PBEsol ΔSCF on r²SCAN+rVV10 geometries run on clean (0001) surface of ruthenium, C atom (bonded to 3 H and N; one of 4 alike) of intact adsorbed Zr(NEtMe)4, coverage 0.63 per nm² (remark: its lab check passed, but had no case like this) finished: core-level C 1s binding energy (from the Fermi level, calibrated to one measured line) = 285.26 eV
r²SCAN+rVV10 run on clean (100) surface of TiN, reaction WCl5 → WCl4* + Cl* (dissociative adsorption), 1.16 nm² cell (remark: its electronic state is in doubt) finished: zero-point correction to the activation barrier (from the adsorbed state) = -0.01 eV, zero-point correction to the transition-state energy (relative to the separated reactants) = 0.03 eV, zero-point correction to the adsorption energy before reaction = 0.04 eV
LAK with a full core hole on r²SCAN geometries run on amorphous Ga-Zn mixed oxide with a molar Ga-to-Zn ratio of 1:2, O atom (neighbours Ga at 1.79 Å (which has 4 O), Zn at 1.93 Å (4 O), Zn at 1.97 Å (4 O)), defect-free, quenched sample 3, 1 eV broadening, energy scale calibrated to ZnO's measured peak (remark: such values missed their lab check; a learned potential made the glass) finished: onset of the O K-edge absorption (where the cross-section reaches 0.25 Mb) = 532.03 eV, centroid of the O K-edge absorption (over 528 to 548 eV) = 538.35 eV, peak energy of the O K-edge absorption (the only peak) = 536.7 eV
RPBE//rev-vdW-DF2 run on the reaction NiCp(NO)* → Ni(Cp)* + NO* on Ni/Si-terminated NiSi(111) precovered with 5.2 Cl per nm², 1.16 nm² cell (remark: the layer rearranges into a higher form than its reference, and a lower one may exist; the search may have missed a lower arrangement of the layer; the reactant is unbound in this method, so this means little) finished: activation barrier from the adsorbed reactant = 0.57 eV
hybrid DFT (HSE06) run on cubic GaAs, Ta-for-Ga substitution, charge +1, spin 1/2, about D2d symmetry, nucleus: Ga with 4 As at 2.45 to 2.50 Å, 4.04 Å from the atom with the most spin, mean of 4 alike finished: net spin on the atom (in its Voronoi cell) = -0.001 electrons, net p spin on the atom (in its PAW sphere) = -0.002 electrons, net d spin on the atom (in its PAW sphere) = -0.001 electrons
hybrid DFT (HSE06) run on rhombohedral Sb2Te3 (space group R-3m), N interstitial (remark: an unsure finite-size correction; a lower state may be missing; spin-orbit coupling matters here, and is left out; a charge may not be stable; this method missed its lab check) finished: transition level above valence band (-1/-3) = 0.31 eV
r²SCAN+rVV10 run on Si42C10O64 model of amorphous silicon oxycarbide containing 9 at.% carbon and no hydrogen, reaction Si-O + CH3OH → Si-OCH3 + H-O of one molecule with one Si-O bond, mean over 3 typical bonds (remark: this method missed its lab check on reaction energies; the glass is a bond-switching model) finished: reaction energy (from the free gas and the empty glass, negative if favourable) = 0.60 eV
transition-state theory on rev-vdW-DF2//r²SCAN+rVV10 run on Si0.5Ge0.5(100)-(2×1) with one Cl per dimer atom, etch step Cl2(g) → Cl (held as an anion, near the surface but with no covalent bond to it) + Cl (on its neighbour Si and a further Ge), with the surface's Si-Ge parted (the first reaction of Cl2 near the Si-Si back bond of (*Ge)(*Si)SiCl2; once the site has reacted with 1 Cl2), 1.22 nm² cell (remark: r2SCAN+rVV10 missed its lab check on barriers; a higher saddle may lie on the way; another bond may react more easily; includes the strain of a crowded layer; one random arrangement of the alloy) finished: log10 of the rate of crossing the barrier in s⁻¹ (from the gas at 1 Torr, per free site, 25 °C) = -5.2, log10 of the rate of crossing the barrier in s⁻¹ (from the gas at 1 Torr, per free site, 250 °C) = -1.9, log10 of the rate of crossing the barrier in s⁻¹ (from the gas at 1 Torr, per free site, 600 °C) = 0.0, log10 of the rate constant of crossing the barrier in s⁻¹ (from the adsorbed state, 25 °C) = 1.6, log10 of the rate constant of crossing the barrier in s⁻¹ (from the adsorbed state, 250 °C) = 5.9
LAK on r²SCAN geometries run on amorphous Ga-Zn oxide (Ga:Zn = 5:1), O atom (bonded to 3 Ga at 1.82 to 2.04 Å), defect-free, quenched sample 7 (remark: such values missed their lab check; a learned potential made the glass) finished: quadrupole coupling C_Q of ¹⁷O = 4.52 MHz
HSE06 on r²SCAN geometries run on Cl/SiO2(101) (α-cristobalite, Cl coverage 4.9 nm⁻²), recoil ejection of SiCl from the surface, kick along the outward normal to the group SiCl as a whole, which has 3 Si-O bonds to the surface and whose Si lies 1.88 Å below the highest atom, 1.63 nm² cell at 0 K (remark: not checked against measurements) finished: frozen-atom removal energy (to take neutral SiCl far away with every atom frozen) = 15.65 eV
DFT (r2SCAN) run on amorphous InGaZnO4 of low density (5.53 g/cm³), O atom (neighbours Ga at 2.01 Å (which has 4 O), In at 2.08 Å (3 O), In at 2.16 Å (5 O), In at 2.16 Å (5 O); 4.01 Å from the defect) at an O vacancy holding one H (charge 0; as H on metal; the missing O was bonded to 2 In, 1 Ga and 1 Zn; nearest metals Ga at 1.8 Å, In at 2.0 Å, In at 2.5 Å, Zn at 2.6 Å and In at 3.2 Å) (remark: not checked against measurements; a learned potential made the glass; this form is never the stable one in HSE06) finished: isotropic ¹⁷O hyperfine coupling = -63.7 MHz, principal ¹⁷O hyperfine value (smallest in size) = -49.6 MHz, principal ¹⁷O hyperfine value (middle in size) = -49.8 MHz, principal ¹⁷O hyperfine value (largest in size) = -91.7 MHz
ωB97M-V//ωB97X-D3(BJ) run on gas-phase proton-transfer reaction ZrHF3 + H2 → ZrH2F2 + HF (remark: this method missed its lab check on transition metals' reaction enthalpies) finished: reaction enthalpy at 298 K = 219.4 kJ/mol, Gibbs energy of reaction at 100 °C and 1 bar = 210.6 kJ/mol, Gibbs energy of reaction at 200 °C and 1 bar = 208.3 kJ/mol, Gibbs energy of reaction at 300 °C and 1 bar = 206.3 kJ/mol, Gibbs energy of reaction at 400 °C and 1 bar = 204.2 kJ/mol
DD-PBE0 on HSE06 geometries run on wurtzite ZnO (space group P63mc), Cr-for-Zn substitution, charge +1, spin 3/2, about Cs symmetry, nucleus: Zn with 4 O at 1.95 to 1.99 Å, 3.32 Å from the atom with the most spin, mean of 2 alike finished: quadrupole coupling eQVzz/h of ⁶⁷Zn = 8.77 MHz, net spin on the atom (in its Voronoi cell) = 0.007 electrons
LAK on r²SCAN geometries run on amorphous phase of In-Ga-Zn-O with 1:2:1 cation stoichiometry, O atom (bonded to 2 Ga and 1 Zn at 1.82 to 1.93 Å) (the higher in coupling of 2 such), defect-free, quenched sample 7 (remark: such values missed their lab check; a learned potential made the glass) finished: quadrupole coupling C_Q of ¹⁷O = 5.01 MHz
rev-vdW-DF2 run on W(110), with half a layer of O in threefold hollows (2×1), band of the Hf-Cl stretch of Cl bonded to Hf (one mode per cell) at the reacting site after the step HfCl4 → HfCl3* + Cl*, 1.1 nm² cell (remark: not checked against measurements; the product may have lower forms) finished: infrared intensity (per cell, field normal to the surface) = 42 km/mol
r²SCAN+rVV10 run on a free-standing (101) film of 8 cation layers cut from tetragonal (P42/nmc) HfO2, indexed on a 3.6 × 3.6 × 5.2 Å cell, with 4 × (O replaced by 2 F) on each face per 45 Å² cell (remark: not checked against measurements; it may have no barrier to the lower form; only metastable; the k-mesh can miss a band edge) finished: electron affinity (from the bulk band edge, face with the higher vacuum level) = 4.82 eV, electron affinity (from the bulk band edge, face with the lower vacuum level) = 4.78 eV